crystal, system, theory, transition-state C–C bond length for the bond being broken [Å], "transition-state imaginary-mode wavenumber with immobile slab atoms, sign dropped [cm-1]", net QTAIM charge on the adsorbate in the transition state [e], ZPE(TS) − ZPE(reactant state) [eV]
CHCCCHCCO* → CHCCCHC* + CO* on Ir(100), -, rev-vdW-DF2, 2.00, 518, -0.87, -0.06
CCHCHCCHC* dissociation into CCHCHC* and CHC* on Rh(111) with 4.0 preadsorbed CO per nm², lateral cell area: 1.01 nm², rev-vdW-DF2, 2.12, 370, -0.72, -0.11